the lanthanum platinum germanide La3Pt2Ge4 (C2/m, no. 12) was studied in r2SCAN, where its interband contribution to ε2 at 0.5 eV equals 58, its interband contribution to ε2 at 0.75 eV equals 43, its interband contribution to ε2 at 1 eV equals 32, its interband contribution to ε2 at 1.25 eV equals 25, its interband contribution to ε2 at 1.5 eV equals 21 and its interband contribution to ε2 at 2 eV equals 17.
the lanthanum iridium germanide La3Ir7Ge2 (R-3m, no. 166) was studied in r2SCAN, where its PDOS(EF) of lanthanum 5d orbitals per eV per atom of La equals 0.35, its PDOS(EF) of lanthanum 4f orbitals per eV per atom of La equals 0.077, its PDOS(EF) of iridium 5d orbitals per eV per atom of Ir equals 0.73, its PDOS(EF) of germanium 4s orbitals per eV per atom of Ge equals 0.027 and its PDOS(EF) of germanium 4p orbitals per eV per atom of Ge equals 0.38.
Within r2SCAN, the lithium vanadium cobalt antimonide LiV3Co4Sb4 (I-42m, no. 121) is found to have a mean Bader charge on lithium atoms of 0.85 e, a mean Bader charge on vanadium atoms of 1.08 e, a mean Bader charge on cobalt atoms of -0.76 e and a mean Bader charge on antimony atoms of -0.26 e.
Within r2SCAN+rVV10, the cesium copper protactinium telluride CsCuPaTe4 (P2_1/m, no. 11) is found to have a 5p-projected electron count per Cs site in the occupied bands of 6.0, a Cs 5p-band center vs. EF (occupied states) of -9.16 eV, a 3d-projected electron count per Cu site in the occupied bands of 9.7, a Cu 3d-band center vs. EF (occupied states) of -2.95 eV, a 6d-projected electron count per Pa site in the occupied bands of 2.9 and a 5f-projected electron count per Pa site in the occupied bands of 1.8.